Calculated properties

GGA-PBEsol gives In1 Y1 Zn1 in C2/m a formation energy of -0.48 eV per atom.
r²SCAN predicts that Hf2GaN in R-3m (-1.5% uniaxial strain along [11-20]) has a volume of 15.2 Å³ per atom.
PET-MAD-S 1.6 (machine-learned potential) gives Pb2Zn4SSe5 in Cm a volume of 26.4 Å³ per atom.
GGA-PBEsol predicts that C1 Ga1 Hf1 Zr1 in P3m1 has a volume of 16.3 Å³ per atom.
r²SCAN predicts that Al1 Ir1 Mg1 Ti1 in F-43m has a formation energy of -0.75 eV per atom.
HSE gives La1 P1 S1 in Pnma (under uniaxial strain of +3% in the [100] direction) a calculated band gap of 0.77 eV.
vdW-DF2 predicts that Br6 Cu1 Ru1 in C2/m has a density of states within about 0.2 eV of the Fermi level of 0.731 states/eV per atom, a spin polarisation near the Fermi level of -8.71 % and a largest spin moment on one atom of 1.136 μB.
DD-r2SCANH predicts that ordered KTa0.5Nb0.5O3 in Cm (uniaxial strain ∥ [001]: +2%, transverse dimensions constant) has a calculated smallest direct gap of 4.803 eV.